Simulation summary

compound, case, functional, remark, relative stacking energy (reference: AbbA BaaB) [meV per unit cell], vertical separation between the closest atomic planes of neighboring layers [Å]
"two GaSe-type Ga2SSe layers, S-Ga-Ga-Se (from the bottom) on Se-Ga-Ga-S (from the bottom), AbbA CbbC stacked", "sites lettered from the bottom, anions in capitals", rev-vdW-DF2, not checked against measurements; sensitive to the choice of valence shells, -4.02, 3.046